Simulation summary

Q: What does r²SCAN+rVV10 with HSE06 band edges give for P-1 HfZrO4(101) [baddeleyite (-101)] on Immm Sr2PdO3(001)?
A: The valence band step from Sr2PdO3 to HfZrO4 is -1.60 eV and the conduction band step from Sr2PdO3 to HfZrO4 is 1.73 eV.

Q: What does r²SCAN+rVV10 give for Cs2GeO2Se in P21/m?
A: The atomic volume is 29.3 A^3/atom.

Task: estimate the r²SCAN+rVV10 result for Ni(111)/Ca-terminated orthorhombic perovskite-structured CaTiO3(010) (remark: this method failed a lab check: a work of adhesion's change between two substrates).
Answer: reversible work per unit area to separate the interface into two free surfaces 1.19 J m⁻², adhesion work (no more than twice the surface energy of the metal) 1.19 J m⁻² and equilibrium contact angle 121 deg

Task: estimate the r²SCAN+rVV10 result for Li(110) (Im-3m)/Pd2Si(10-10) (P-62m), lattice match 3.
Answer: work per unit area to separate the interface into two free surfaces 2.37 J m⁻², shortest nearest-neighbor distance across the interface 2.52 Å and contact potential across the interface -1.42 eV

Task: estimate the r²SCAN+rVV10 result for Cmcm ZrGe2(010) on P42/nmc ZrO2(100).
Answer: shortest nearest-neighbor distance across the interface 2.12 Å and interface dipole potential 1.12 eV

Task: estimate the r²SCAN+rVV10 with HSE06 band edges result for YbSi2(11-21) (P6/mmm)/Ga2AsP(100) (P-4m2) [zincblende (110)], lattice match 2 (remark: this method failed a lab check: a barrier's change between two metals on one substrate).
Answer: n-type SBH 0.987 eV and p-type SBH 0.773 eV

Task: estimate the r²SCAN+rVV10 result for LaSeF(0001) (P6_3/mmc)/V2O5(001) (P2_1/m).
Answer: work per unit area to separate the interface into two free surfaces 0.509 J m⁻², shortest nearest-neighbor distance across the interface 2.38 Å and interface dipole potential -2.98 eV

Task: estimate the r²SCAN with hybrid band edges result for GaN with an Y0.6Ge0.4O1.7 overlayer (remark: a learned potential made the glass; this method failed a lab check: barrier for electrons).
Answer: conduction band step from GaN to Y0.6Ge0.4O1.7 1.30 eV